Simulation summary

According to r2SCAN molecular dynamics, the recoil ejection of ZnCl from the surface of initially bare amorphous InGaZnO4 surface modified by 6.0 added HCl per nm² (outward normal recoil of the whole ZnCl group, 1 Zn-O and 2 Zn-Cl bonds to the surface, Zn 1.76 Å below the highest atom, 1.16 nm² cell at 0 K) (remark: not checked against measurements; may be off, as the trajectory didn't conserve energy well; a learned potential made the glass) has an estimated final outward KE of escaped ZnCl2 following a recoil of 4.814 eV of 0.14 eV.